DFT results

Q: What does r²SCAN give for hexagonal Hg2 Y1 in P6/mmm, no. 191?
A: The electronic density of states near the Fermi level (within about 0.2 eV) is 0.597 states/eV per atom and the mean carrier speed at the Fermi energy is 5.991 10⁵ m/s.

Q: What does vdW-DF-cx give for Pd5Zn2Cu in I4/mmm (on the lattice of Pd5Au2Cu) (remark: doubtful)?
A: The electronic density of states near the Fermi level (within about 0.2 eV) is 0.735 states/eV per atom.